Simulation summary

According to HSE06 hybrid DFT, platinum at the gallium position in GaAs (gallium arsenide) (q = 0, S = 3/2, approximately Td symmetry) (remark: the ground state is unsure) has a spin population summed over all As atoms of 1.57 electrons, a spin population summed over all Ga atoms of 0.45 electrons and a spin population summed over all Pt atoms of 0.98 electrons.